Calculations on Y<sub>2</sub>Mo<sub>3</sub>Si<sub>4</sub>(30-2) [P2<sub>1</sub>/c] with DFT-r2SCAN yield a work function of 3.7 eV.

With r2SCAN+rVV10, we obtain for the (102) surface of Nb6MoRu [I4/mmm] a work function of 3.7 eV.

Calculations on the (130) surface of LaIrIn2 [Cmcm] with DFT-r2SCAN yield a work function of 3.8 eV.

With DFT-r2SCAN, we obtain for Ti<sub>3</sub>ON(010) [Imm2] a work function of 3.2 eV.

With DFT-r2SCAN, we obtain for the (11-1) surface of Sc2Co3Si5 [C2/c] a work function of 4.3 eV.

With DFT-r2SCAN, we obtain for Ta<sub>2</sub>Co(211) [I4/mcm] (no spin) a work function of 4.4 eV.

With DFT-r2SCAN, we obtain for MnP-type zirconium monotelluride(111) [Pnma] a work function of 3.1 eV.

Calculations on Ti<sub>3</sub>NbC<sub>4</sub>(201) [Cmmm] with DFT-r2SCAN yield a work function of 4.0 eV.

Calculations on the (001) surface of InSn2S4 [C2/m] with r2SCAN+rVV10 yield a work function of 5.1 eV.

Calculations on the (001) surface of NbAu3 [I4/mmm] with r2SCAN+rVV10 yield a work function of 4.9 eV.

With DFT-r2SCAN, we obtain for the (116) surface of FePd7 [I4/mmm] a work function of 4.9 eV.

Calculations on ordered Hf<sub>0.75</sub>Zr<sub>2.25</sub>O(01-15) [R32] with DFT-r2SCAN yield a work function of 3.3 eV.

With DFT-PBEsol, we obtain for Nb<sub>5</sub>Ge<sub>4</sub>(100) [Pnma] a work function of 4.1 eV.

With DFT-r2SCAN, we obtain for the (210) surface of NiIr3Si2 [P21/m] (no spin) a work function of 5.1 eV.

With DFT-r2SCAN, we obtain for the (331) surface of Fe3Al [Fm-3m] a work function of 4.3 eV.

Calculations on AuCu3-type MgPd<sub>3</sub>(111) with DFT-r2SCAN yield a work function of 4.6 eV.

Calculations on NbPd<sub>6</sub>Au(113) [P4/mmm] with DFT-r2SCAN yield a work function of 4.9 eV.

Calculations on Zr<sub>4</sub>Cu<sub>3</sub>(112) [I4/mmm] with DFT-r2SCAN yield a work function of 3.4 eV.

Calculations on the (211) surface of V6GeSi [Pm-3] with DFT-r2SCAN yield a work function of 4.0 eV.

With DFT-r2SCAN, we obtain for Ti<sub>4</sub>CN(111) [P2<sub>1</sub>/c] a work function of 2.9 eV.

With DFT-r2SCAN, we obtain for Li<sub>2</sub>AgGa<sub>2</sub>(01-15) [R-3m] a work function of 3.5 eV.

With r2SCAN+rVV10, we obtain for Ta<sub>2</sub>MnB<sub>2</sub>(221) [P4/mbm] a work function of 4.3 eV.

With DFT-r2SCAN, we obtain for the (40-1) surface of HfZr4O [C2/c] a work function of 3.3 eV.

With DFT-r2SCAN, we obtain for Th<sub>2</sub>Cu<sub>2</sub>Sn(111) [P4/mbm] a work function of 3.3 eV.

Calculations on Pd<sub>5</sub>Al<sub>6</sub>(123) [Immm] with DFT-r2SCAN yield a work function of 4.8 eV.

Calculations on KAgSn<sub>3</sub>(100) [I4mm] with DFT-r2SCAN yield a work function of 3.7 eV.

With DFT-r2SCAN, we obtain for L10 platinum manganese(110) a work function of 4.5 eV.

Calculations on Er<sub>6</sub>Ni<sub>2</sub>Sn(100) [Immm] (no spin) with DFT-r2SCAN yield a work function of 2.9 eV.

Calculations on VMo<sub>4</sub>Si<sub>3</sub>(321) [I4/mcm] with DFT-r2SCAN yield a work function of 4.4 eV.

Calculations on the (10-10) surface of Ti3V2Ge3 [P63/mcm] with DFT-r2SCAN yield a work function of 4.9 eV.

With DFT-r2SCAN, we obtain for Ta<sub>3</sub>Si<sub>2</sub>(111) [P4/mbm] a work function of 4.5 eV.

Calculations on Ba<sub>3</sub>Nb<sub>2</sub>S<sub>7</sub>(110) [I4/mmm] with DFT-r2SCAN yield a work function of 4.4 eV.